Simulation summary

Q: What does r2SCAN on r2SCAN+rVV10 geometries give for the adsorbed product of the step O-H* + (O)2HfCl2* → (O)3HfCl* + HCl (earlier: HfCl4 binds at O-H and loses Cl as HCl, then the grafted group loses Cl as HCl to another O-H) on amorphous SiO2 with 4.1 OH per nm² (coverage 0.69 per nm²) (remark: one small patch, and a learned potential made the glass; the surface is metastable, as it has a lower form; the product may have lower forms)?
A: The shift of the vacuum level by the adsorbate (relative to the adsorbate-free surface) is 0.05 eV.